DFT results

crystal & case & functional & remark & onset of the O K-edge absorption (where the cross-section reaches 0.25 Mb) [eV] & centroid of the O K-edge absorption (over 528 to 548 eV) [eV] & peak energy of the O K-edge absorption (1st of 4 peaks) [eV] & peak energy of the O K-edge absorption (2nd of 4 peaks) [eV] & peak energy of the O K-edge absorption (3rd of 4 peaks) [eV] & peak energy of the O K-edge absorption (4th of 4 peaks) [eV] \\
\hline
amorphous InGaZnO$_4$ (a-InGaZnO$_4$) & O atom (neighbours Ga at 1.84 Å (which has 5 O), Zn at 1.97 Å (4 O), In at 2.10 Å (4 O)), quenched sample no. 6, free of defects, convolved with a 1 eV broadening function, energies calibrated on the observed peak of ZnO & r2SCAN with half a core hole & such values missed their lab check; a learned potential made the glass & 530.93 & 539.06 & 534.4 & 538.7 & 541.1 & 545.4 \\